First-principles data

Task: estimate the vdW-DF-C09 result for a (001) film of Fe2 Ir5 Ni2 (about 11 Å thick (on the ordered crystal's own axes), with Mn for the outermost Fe).
Answer: density of electronic states g(E) within roughly 0.2 eV on either side of the Fermi level 1.215 states/eV per atom, spin polarization ratio near the Fermi energy 11.57 % and highest spin magnetic moment among all atomic sites 3.516 μ_B

Q: What does DFT-HSE06 give for the (110) surface of cubic Cu1 In1 Pd1 Ti1 in F-43m, no. 216 (6.7 Å film)?
A: The density of electronic states g(E) within roughly 0.2 eV on either side of the Fermi level is 0.633 states/eV per atom.

Q: What does SCAN+rVV10 give for IrCo4 in I4/m?
A: The density of electronic states g(E) within roughly 0.2 eV on either side of the Fermi level is 0.646 states/eV per atom, the spin polarization ratio near the Fermi energy is -38.87 % and the highest spin magnetic moment among all atomic sites is 1.963 μ_B.

Task: estimate the DFT (LDA) result for cubic Ag1 Al1 in Fd-3m, no. 227.
Answer: density of electronic states g(E) within roughly 0.2 eV on either side of the Fermi level 0.290 states/eV per atom

Q: What does DFT-HSE06 give for the (10-10) surface of hexagonal Al3 Au1 Pt2 Zr3 in P-62m, no. 189 (17.7 Å film)?
A: The density of electronic states g(E) within roughly 0.2 eV on either side of the Fermi level is 0.358 states/eV per atom.

Task: estimate the DFT-HSE06 result for the (001) surface of orthorhombic Cr1 Ni1 P1 in Pnma, no. 62 (6.7 Å film) (remark: not the ground state).
Answer: density of electronic states g(E) within roughly 0.2 eV on either side of the Fermi level 0.167 states/eV per atom, spin polarization ratio near the Fermi energy 51.00 % and highest spin magnetic moment among all atomic sites 3.451 μ_B

Q: What does DFT-r2SCAN give for the (10-10) surface of Ta2C in P-31m (7.8 Å film)?
A: The density of electronic states g(E) within roughly 0.2 eV on either side of the Fermi level is 0.524 states/eV per atom.

Q: What does DFT-r2SCAN give for the (100) surface of tetragonal Cu1 Dy1 O1 Se1 in P4/nmm, no. 129 (3.8 Å film) (remark: not the ground state)?
A: The density of electronic states g(E) within roughly 0.2 eV on either side of the Fermi level is 0.614 states/eV per atom, the spin polarization ratio near the Fermi energy is -82.02 % and the highest spin magnetic moment among all atomic sites is 4.788 μ_B.

Task: estimate the DFT (LDA) result for the (110) surface of Ca2YZn3 in P4/mmm (5.0 Å film).
Answer: density of electronic states g(E) within roughly 0.2 eV on either side of the Fermi level 0.865 states/eV per atom

Q: What does DFT-PBEsol give for the (100) surface of orthorhombic Cu5 Sn1 in Cmmm, no. 65 (5.7 Å film)?
A: The density of electronic states g(E) within roughly 0.2 eV on either side of the Fermi level is 0.397 states/eV per atom.

Task: estimate the DFT-r2SCAN result for the (001) surface of monoclinic Sc2 Te4 Y1 in C2/m, no. 12 (12.8 Å film).
Answer: density of electronic states g(E) within roughly 0.2 eV on either side of the Fermi level 0.535 states/eV per atom

Task: estimate the DFT (LDA) result for a (100) film of Au1 Ni1 Pd1 Ti1 (about 8 Å thick).
Answer: density of electronic states g(E) within roughly 0.2 eV on either side of the Fermi level 0.941 states/eV per atom

Q: What does DFT-HSE06 give for the (100) surface of tetragonal Hf1 Ni2 Si2 in P4/nmm, no. 129 (3.7 Å film) (remark: doubtful)?
A: The density of electronic states g(E) within roughly 0.2 eV on either side of the Fermi level is 0.429 states/eV per atom.

Task: estimate the DFT-HSE06 result for tetragonal Pd1 Rh1 Ti4 in P4/mmm, no. 123.
Answer: density of electronic states g(E) within roughly 0.2 eV on either side of the Fermi level 0.459 states/eV per atom

Q: What does HSEsol give for monoclinic Cu1 Si3 Y1 in P2/m, no. 10?
A: The density of electronic states g(E) within roughly 0.2 eV on either side of the Fermi level is 0.140 states/eV per atom.

Q: What does vdW-DF3-opt1 give for the (100) surface of monoclinic Mo2 Si6 Ta1 in C2/m, no. 12 (5.9 Å film)?
A: The density of electronic states g(E) within roughly 0.2 eV on either side of the Fermi level is 0.412 states/eV per atom.

Q: What does DFT-HSE06 give for the (110) surface of Sc5Ru4In in P4/mmm (6.8 Å film)?
A: The density of electronic states g(E) within roughly 0.2 eV on either side of the Fermi level is 0.687 states/eV per atom.

Q: What does r²SCAN+SOC give for the (11-20) surface of rhombohedral In1 N1 Ti2 in R-3m, no. 166 (6.1 Å film)?
A: The density of electronic states g(E) within roughly 0.2 eV on either side of the Fermi level is 0.620 states/eV per atom.

Task: estimate the DFT-r2SCAN result for the (110) surface of tetragonal Al3 Pt2 Ru2 Ti1 in P4mm, no. 99 (8.7 Å film).
Answer: density of electronic states g(E) within roughly 0.2 eV on either side of the Fermi level 0.488 states/eV per atom

Q: What does DFT-HSE06 give for the (0001) surface of Sc6Sn2O in P-3m1 (10.2 Å film)?
A: The density of electronic states g(E) within roughly 0.2 eV on either side of the Fermi level is 0.735 states/eV per atom.

Q: What does DFT-r2SCAN give for the (100) surface of tetragonal Cu3 Sb1 Te4 in I-42m, no. 121 (15.1 Å film)?
A: The density of electronic states g(E) within roughly 0.2 eV on either side of the Fermi level is 0.493 states/eV per atom.

Q: What does SOGGA give for the (100) surface of monoclinic Ag1 F4 Pd1 in C2/m, no. 12 (3.6 Å film)?
A: The density of electronic states g(E) within roughly 0.2 eV on either side of the Fermi level is 0.306 states/eV per atom.

Q: What does DFT (LDA) give for orthorhombic Ni1 Si2 Zr1 in Cmcm, no. 63?
A: The density of electronic states g(E) within roughly 0.2 eV on either side of the Fermi level is 0.203 states/eV per atom.

Task: estimate the DFT-r2SCAN result for trigonal Au1 Pd1 Sb1 Sn1 in P3m1, no. 156.
Answer: density of electronic states g(E) within roughly 0.2 eV on either side of the Fermi level 0.371 states/eV per atom and mean Fermi velocity ⟨vF⟩ 9.118 10⁵ m/s